[ωB97M-V//ωB97X-D3(BJ)] gaseous Co(CO)(NO)(N2), name: carbonyl(dinitrogen)(nitrosyl)cobalt (remark: spin-contaminated; not a one-electron transition, so may not be a spectrum's first strong band): change in the cation's energy on relaxing from the neutral's geometry = -0.42 eV
[ωB97M-V//ωB97X-D3(BJ)] gaseous In(NCO), name: (isocyanato)indium: change in the cation's energy on relaxing from the neutral's geometry = -0.31 eV, change in the anion's energy on relaxing from the neutral's geometry = -0.11 eV